Compound & Symmetry & Case & Method & Remark & log10 c$_{eq}$ (per lattice site) at 400 °C, stoichiometric composition & Base-10 logarithm of the equilibrium number of defects per lattice site at 400 °C in off-stoichiometric material with 0.2 at.% excess nickel & Base-10 logarithm of the equilibrium number of defects per lattice site at 400 °C in off-stoichiometric material with 0.2 at.% excess silicon \\
\hline
cubic NiSi$_{2}$ (nickel silicide) & Fm$\bar{3}$m & V$_{Ni}$ center & PBEsol + dilute-defect thermodynamics with r²SCAN vibrations & the same calculation in r2SCAN missed its lab check on diffusion in compounds; which defect holds an off-stoichiometry is unsure & -5.6 & -7.7 & -2.6 \\